First-principles data

Formula, Space group, Functional, Result
hexagonal LiNOZr, P-6m2, DFT (r2SCAN), mh* (harmonic average over directions) 1.256 m_e
Cs2Sr2SbAs, P4mm, DFT-PBEsol, mh* (harmonic average over directions) 1.008 m_e; polycrystalline shear modulus in the Voigt-Reuss-Hill approximation 7.82 GPa; aggregate Young's modulus Y (VRH) 20.36 GPa; elastic tensor component C11 33.20 GPa; elastic tensor component C12 5.28 GPa